Within DFT (r2SCAN), an O atom (bonded to 1 In and 2 Zn; 1.88 Å from the defect) at interstitial H (charge -1; as a hydroxyl; nearest metals Zn at 2.3 Å, In at 2.5 Å, In at 2.6 Å, In at 3.0 Å and Ga at 3.5 Å) in amorphous InGaZnO4 of low density (5.53 g/cm³) (remark: such values missed their lab check; a learned potential made the glass; metals trap two of the electrons, and in HSE06 such forms are almost never as stable as charge +1; includes a lasting rearrangement of the glass) is found to have a NQCC C_Q for ¹⁷O of 3.51 MHz and a ηQ of 0.63.